Simulation summary

clean amorphous InGaZnO₄, surface O atom (bonded to Ga, Zn and In, and to Zr of the adsorbate; 1.7 Å below the adsorbate-free surface's top heavy atom) beside intact adsorbed ZrCl4, coverage 0.86 × 10¹⁴ cm⁻²; r2SCAN+rVV10 (remark: one small patch, and a learned potential made the glass); oxygen–gallium bond length 1.92 angstrom; oxygen–zinc bond length 2.00 angstrom; oxygen–indium bond length 2.40 angstrom; O–Zr(ads) bond length 2.25 angstrom